Formula, Symmetry, Case, Theory, Electron affinity [eV]
As4 B1 Ga4 Sb1, R3m, "(11-20)-oriented surface, 5.9 Å film", BEEF-vdW, 4.67
Cd3 Hg2 S1 Te4, P1, "(010)-oriented surface, 9.0 Å film", vdW-DF2, 4.60